α-cristobalite SiO$_2$(101) surface with 4.9 single silanol groups per nm², band of the antisymmetric C-H stretch of CH2 bonded to C and N (one mode per cell) at the reacting site after the step O-H* + Hf(NEt2)4 → O-Hf(NEt2)3* + HNEt2, 1.6 nm² supercell; rev-vdW-DF2 (remark: such values missed their lab check in r2SCAN+rVV10; the product may have lower forms); harmonic frequency ω 2961 cm^-1
ZB InP, O$_{\mathrm{P}}$-P$_{\mathrm{In}}$ pair, charge +3, C3v symmetry, local vibrational mode: the 3rd highest of 5 found about its light atoms; DFT-r2SCAN (remark: may lie within the host's longitudinal optical band); harmonic frequency ω 361 cm^-1; harmonic wavenumber for a supercell of 64 lattice sites with single-k-point sampling 359 cm^-1; harmonic vibrational frequency with ¹⁸O substituted for ¹⁶O at the defect O atom 359 cm^-1
3C-SiC [F-43m], C on Si's site next to C on Si's site, 3C polytype, charge +1, Cs symmetry, local vibrational mode: the 3rd highest of 5, mostly of atoms other than the defect's C and C, in a phonon gap; RPBE at r2SCAN's lattice (remark: its lab check passed, but had no case like this); harmonic frequency ω 705 cm^-1
β-Si$_3$N$_4$(0001) with 6.0 NH$_2$/nm² and 6.0 NH/nm², band of the antisymmetric C-H stretch of CH3 bonded to O (4 modes per cell) at the reacting site after the step N-H* + Si(nPr)(OMe)3 → N-Si(nPr)(OMe)2* + MeOH, 1.5 nm² supercell; rev-vdW-DF2 (remark: such values missed their lab check in r2SCAN+rVV10; the product may have lower forms); intensity-weighted ⟨ν̃_harm⟩ 2978 cm^-1
Mo(110) (clean), band of the umbrella of CH3 bonded to three Mo (one mode per cell) at the reacting site after the step AlMe3 → AlMe2* + Me*, 1.1 nm² supercell; rev-vdW-DF2 (remark: such values missed their lab check in r2SCAN+rVV10; the product may have lower forms); harmonic frequency ω 1215 cm^-1
wurtzite GaN, S$_{\mathrm{N}}$-Zn$_{\mathrm{Ga}}$ pair, charge 0, Cs symmetry, local vibrational mode: the 3rd highest of 3, in a phonon gap; DFT-r2SCAN (remark: its lab check passed, but had no case like this); harmonic frequency ω 382 cm^-1; vibrational frequency in the harmonic approximation with the defect's sulfur-32 replaced by sulfur-34 374 cm^-1
(0001)-oriented α-Al$_2$O$_3$ with a hydroxylated surface (15.3 bridging OH sites/nm²), band of the O-H stretch of hydrogen-bonded OH bonded to two Al (2 modes per cell) at the reacting site after the step O-SiMe3* + TiCl4 → O-TiCl3* + SiMe3Cl (earlier: SiMe3(NMe2) binds at O-H and loses NMe2 as HNMe2), 1.4 nm² supercell; rev-vdW-DF2 (remark: such values missed their lab check in r2SCAN+rVV10; the product may have lower forms); intensity-weighted ⟨ν̃_harm⟩ 3584 cm^-1
Cu(110) (clean), band of the rock of CH3 bonded to N (the highest in wavenumber of 4 such; one mode per cell) at the reacting site after the step SiMe3(NMe2) → SiMe3* + NMe2*, 1.1 nm² supercell; rev-vdW-DF2 (remark: such values missed their lab check in r2SCAN+rVV10; the product may have lower forms); harmonic frequency ω 1187 cm^-1
amorphous InGaZnO4 with 6.9 OH per nm², band of the bend of OH bonded to Ga (the higher in wavenumber of 2 such; one mode per cell) at the reacting site after the step O-ZrCl3* + H2O → O-ZrCl2(OH)* + HCl (earlier: ZrCl4 binds at O-H and loses Cl as HCl), 1.2 nm² cell; r2SCAN+rVV10 (remark: such values missed their lab check in r2SCAN+rVV10; one small patch, and a learned potential made the glass; other bonds also changed, which the equation doesn't show; the product may have lower forms); harmonic frequency ω 948 cm^-1; harmonic vibrational frequency upon H-to-D isotopic substitution 713 cm^-1
aminated m-HfO$_2$(001) carrying 3.8 μ2-NH$_2$ and 3.8 μ2-OH per nm², band of the rock of CH3 bonded to Si (the highest in wavenumber of 3 such; 3 modes per cell) at the reacting site after the step N-H* + SiMe3(NMe2) → N-SiMe3* + HNMe2, 1.1 nm² supercell; DFT-PBEsol (remark: such values missed their lab check in r2SCAN+rVV10; the product may have lower forms); intensity-weighted ⟨ν̃_harm⟩ 847 cm^-1
hexagonal GeO$_2$, Al$_{\mathrm{Ge}}$-P$_{\mathrm{Ge}}$ pair, charge 0, C1 symmetry, local vibrational mode: the 4th highest of 12, mainly a stretch of O-P; DFT-r2SCAN (remark: its lab check passed, but had no case like this; may lie within the host's longitudinal optical band); harmonic frequency ω 1038 cm^-1; harmonic LVM frequency with one ¹⁶O located 1.56 Å from the defect P replaced by ¹⁸O 1002 cm^-1
alpha-SnO [No. 129], K$_{\mathrm{Sn}}$-H$_{\mathrm{i}}$ pair, charge 0, C1 but nearly Cs symmetry, local vibrational mode: the 2nd highest of 3, a bend or wag of H across its bond to O; PBEsol at r2SCAN's lattice (remark: the structure may be metastable in r2SCAN); harmonic frequency ω 985 cm^-1